According to r²SCAN, a W_Hf center in baddeleyite-type HfO2 has a QTAIM charge of the W atom with the defect in the +2 charge state of 3.15 e, a QTAIM charge of the W atom with the defect in the +1 charge state of 2.82 e, a QTAIM charge of the W atom with the defect in the 0 charge state of 2.46 e and a QTAIM charge of the W atom with the defect in the -1 charge state of 2.10 e. According to optB88-vdW//rev-vdW-DF2, the reaction Rh(acac)(CO)2* + H* → Rh(CO)2* + Hacac* on Rh(111) precovered with 10.2 H per nm² (1.57 nm² cell, Hacac: acetylacetone (enol), acac: acetylacetonate) (remark: the same calculation in rev-vdW-DF2 missed its lab check on clean surfaces' barriers; the barrier may be too low, as DFT didn't follow the whole path; DFT didn't follow the whole path) has an activation energy Ea (reference: reactants adsorbed separately) of 1.73 eV.